- NbTaLi2O6 [R3]: DFT-r2SCAN mean clamped-ion dielectric constant 4.800, orientationally averaged refractive index in the long-wavelength limit 2.191, Δn (ne − no) -0.019
- GeSc2SeTe3 [Imm2], (010) facet, 8.7-Å-thick slab: DFT-r2SCAN (remark: doubtful: it includes the strain energy of another functional's geometry) surface energy per unit area 0.3 J m⁻²
- rhombohedral WS2: DFT-HSE06 calculated minimum direct band gap 2.421 eV [measured: smallest direct gap = 2.06 eV (3R, 77 K, A exciton transition energy, exciton binding not added)]
- WMoS4, In substituting for Mo in a sheet, under +1% of biaxial strain in its plane, 25% In: rSCAN IP 5.7 eV
- PdSeS [Pca2_1], (100) facet, 11.4-Å-thick slab: HSE03 work function Φ 5.4 eV
- Pd2SrAs2 [P4/nmm], (100) facet, 9.0-Å-thick slab: optB86b-vdW density of states N(E) averaged over approximately EF ± 0.2 eV 0.550 states/eV per atom
- PdPt3Si4 [Pm]: DFT-PBE density of states N(E) averaged over approximately EF ± 0.4 eV 0.271 states/eV per atom
- AuNa3O [Pm-3m]: DFT-PBE effective mass of electrons 0.25 m_0
- Co3Ti3SiGe2 [P-6]: DFT-PBEsol ΔHf -0.7 eV/atom
- low cristobalite (SiO2), (100) facet, 5.0-Å-thick slab: DFT-PBEsol surface energy per unit area 0.7 J m⁻² [measured: SiO2 (phase not stated): mean surface energy = 0.287 J/m² (surface free energy in vacuo)]
- Mg2STe [P3m1], neutral sulfur vacancy, 36-atom host supercell, chemical potentials taken from the elemental phases: MACE-MPA-0 (machine-learned potential) E_form 4.3 eV
- Pd2SrGe2 [I4/mmm], lanthanum incorporated on the strontium sublattice, 1 of 5 replaced: DFT-r2SCAN ΔE_sub -0.7 eV
- In2SeS [Cm], sheet, 3 layers: PBEsol+D3(BJ) (remark: doubtful) IP 5.4 eV
- AlScN2 [R-3m], (10-10) facet, 5.3-Å-thick slab: MS2 IP 4.5 eV
- GeSi2C2Sn [P3m1], (11-20) facet, 7.1-Å-thick slab: MACE-MPA-0 (machine-learned potential) surface energy per unit area 0.9 J m⁻²
- chalcopyrite GaAgS2 [I-42d], neutral silver vacancy, 32-atom host supercell, chemical potentials taken from the elemental phases: DFT-PBEsol E_form 1.0 eV
- W3GeSi5 [Fmm2]: SevenNet-l3i5 (machine-learned potential) modulus of rigidity (Hill average) 97.39 GPa, E_Hill 254.9 GPa
- PtAu [P4/mmm]: EAM (force field) V/N 16 A^3/atom
- SnMg4SiO8 [P2/m], neutral magnesium vacancy (5-fold site), periodic cell with 28 atoms: DFT-PBE average outward breathing displacement of the defect's nearest neighbours 0.160 Å, largest displacement magnitude among host-lattice atoms 0.480 Å
- TiZrSiGe [P2_1/m], (010) facet, 7.4-Å-thick slab: DFT-PBEsol density of states N(E) averaged over approximately EF ± 0.2 eV 0.651 states/eV per atom
- VTaTe4Se4 [P2]: TPSS density of states N(E) averaged over approximately EF ± 0.4 eV 0.300 states/eV per atom, spin polarization near the Fermi level 2.89 %, largest local magnetic moment (spin contribution) 0.759 Bohr magnetons
- beta-PbLi, (110) facet, 7.4-Å-thick slab: DFT-PBE density of states N(E) averaged over approximately EF ± 0.2 eV 0.341 states/eV per atom
- SnSSe, freestanding sheet: DFT-HSE06 (remark: doubtful) IP 6.6 eV
- beta-Zn2BaAs2 [I4/mmm], (101) facet, 3.9-Å-thick slab: r2SCAN+D3(BJ) (remark: doubtful: it includes the strain energy of another functional's geometry) surface energy per unit area 0.8 J m⁻²